Crystal & Symmetry & Method & Volume [Å³/atom] \\
\hline
Hg₂AuBSe₂S₂ & Pmn2₁ & r2SCAN & 22.6 \\